compound & space group & case & functional & remark & specific surface energy [J m-2] \\
\hline
wolframite-type ScNbO4 & P2/c & (110) surface, 3.7 Å film & hybrid DFT (HSE06) & - & 1.1 \\
Ba2Ga3Si & P-6m2 & (11-20) surface, 4.3 Å film & BLYP & doubtful: it includes the strain energy of another functional's geometry & 0.5 \\
Fe8Ni & I4/mmm & (100) surface, 8.4 Å film & EAM (force field) & - & 1.8 \\
ZrIn3 & I4/mmm & (100) surface, 8.4 Å film & r2SCAN+SOC & - & 1.2 \\
IrNi & I4$_{1}$/amd & (001) slab, 9.3 Å thick & DFT (r2SCAN) & - & 3.2 \\
GeNiO$_{3}$ & R$\bar{3}$ & (0001) slab, 13.6 Å thick & rigid-ion Morse (force field) & - & 1.2 \\
chromium tetraphosphide (CrP$_{4}$) & C2/c & (001) slab, 5.3 Å thick & PET-OMat-S (machine-learned potential) & - & 0.8 \\
Mn$_{3}$P & Cmcm & (001) slab, 5.2 Å thick & PET-OMat-S (machine-learned potential) & not the ground state & 2.2 \\
BaO$_{3}$PtSr & C2/m & (100) slab, 19.4 Å thick & SCAN+rVV10 & doubtful: it includes the strain energy of another functional's geometry & 0.8 \\
Y4CoAg & C2/c & (100) surface, 8.1 Å film & DFT (r2SCAN) & doubtful: it includes the strain energy of another functional's geometry & 1.1 \\
As$_{2}$LaZn & P4/nmm & (100) slab, 6.1 Å thick & SevenNet-l3i5 (machine-learned potential) & - & 0.6 \\
ordered Ba$_{0.5}$Sr$_{0.5}$Au$_{2}$ & Immm & (100) slab, 4.7 Å thick & DFT-PBEsol & - & 0.7 \\
RuB & P-6m2 & (11-20) surface, 9.9 Å film & WC & doubtful: it includes the strain energy of another functional's geometry & 3.4 \\
barium stannate (BaSnO$_{3}$) & R$\bar{3}$ & (11$\bar{2}$0) slab, 11.4 Å thick & AM05 & doubtful: it includes the strain energy of another functional's geometry & 0.7 \\
FeNi$_{4}$Pt$_{4}$ & I4/mmm & (110) slab, 11.1 Å thick & hybrid DFT (HSE06) & doubtful: it includes the strain energy of another functional's geometry & 1.7 \\
La$_{2}$PPd$_{6}$ & R$\bar{3}$m & (0001) slab, 5.7 Å thick & optB88-vdW & doubtful: it includes the strain energy of another functional's geometry & 1.2 \\
BeS$_{2}$Zn & Pmn2$_{1}$ & (100) slab, 10.8 Å thick & hybrid DFT (HSE06) & - & 0.5 \\
Ag$_{2}$Pt$_{3}$ & I4/mmm & (110) slab, 7.8 Å thick & r2SCAN+D3(BJ)+SOC & doubtful: it includes the strain energy of another functional's geometry & 2.0 \\
ZnCN2 & I-42d & (110) surface, 15.5 Å film & DFT-PBEsol & - & 0.4 \\
Al$_{5}$Ni$_{4}$Ti & P4/mmm & (110) slab, 8.0 Å thick & DFT (LDA) & doubtful: it includes the strain energy of another functional's geometry & 2.0 \\
Bi$_{4}$SY$_{5}$ & I4/m & (001) slab, 12.3 Å thick & HSE03 & doubtful: it includes the strain energy of another functional's geometry & 0.4 \\
Al$_{3}$Au$_{2}$CuHf$_{3}$ & P$\bar{6}$2m & (10$\bar{1}$0) slab, 11.6 Å thick & HISS & doubtful: it includes the strain energy of another functional's geometry & 2.2 \\
NiV$_{8}$ & I4/mmm & (100) slab, 17.4 Å thick & MEAM (force field) & - & 2.6 \\
CoFeTiV & F$\bar{4}$3m & (110) slab, 4.1 Å thick & BEEF-vdW & doubtful: it includes the strain energy of another functional's geometry & 2.2 \\